{"compound": "ScHfIrZn", "space_group": "F-43m", "method": "DFT-r2SCAN", "formation energy from the elements [eV per atom]": -0.71}
{"compound": "orthorhombic Ti9Re7Ni2", "space_group": "#65", "method": "DFT-r2SCAN", "formation energy from the elements [eV per atom]": -0.45}